First-principles data

adsorbate-free Ru(0001), band of the Ru-O stretch of O bonded to Mo and Ru (the lower in wavenumber of 2 such; one mode per cell) at the reacting site before the step MoO2Cl* → MoO2* + Cl* (earlier: MoO2Cl2 dissociates at its bond to Cl), 1.0 nm² surface cell by PBEsol (remark: not checked against measurements) => infrared intensity (per cell, field normal to the surface) 4.6 km/mol
β-Si3N4(0001) with 6.0 NH2 and 6.0 NH per nm², band of the bend of CH bonded to two C and Ru (mixed with the skeletal bend at CH bonded to two C and Ru; the 4th highest in wavenumber of 4 such; 6 modes per cell) at the reacting site after the step N-H* + Ru(EtCp)(dmpd) → N-Ru(EtCp)* + Hdmpd (dmpd = 2,4-dimethylpentadienyl), 1.5 nm² cell by rev-vdW-DF2 (remark: not checked against measurements; the product may have lower forms) => infrared intensity (per cell, field normal to the surface) 31 km/mol
Si(100)-(2×1):H with one H bonded to each Si of every dimer, band of the skeletal bend at CH bonded to two C and Hf (mixed with the bend of CH bonded to two C and Hf; the highest in wavenumber of 3 such; 2 modes per cell) at the reacting site after the step Si-H* + Hf(MeCp)2Me(OMe) → Si-Hf(MeCp)2(OMe)* + CH4, 1.2 nm² surface cell by rev-vdW-DF2 (remark: not checked against measurements; the product may have lower forms) => infrared intensity (per cell, field normal to the surface) 6.5 km/mol
α-cristobalite SiO2(101) surface with 4.9 single silanol groups per nm², band of the Si-O stretch of OH bonded to Si (mixed with the bend of OH bonded to Si; motion of the slab's own bonds; the lower in wavenumber of 2 such; one mode per cell) at the reacting site after the step Hf-O-H* + SiMe3(NMe2) → Hf-O-SiMe3* + HNMe2 (earlier: HfCl4 binds at O-H and loses Cl as HCl, then H2O replaces the grafted group's Cl with OH, releasing HCl (three times)), 1.6 nm² surface cell by PBEsol (remark: not checked against measurements; another conformer than in r2SCAN+rVV10; a dipole slope is far from the other methods'; the product may have lower forms; rough, from few k-points) => infrared intensity (per cell, summed over both in-plane directions) 150 km/mol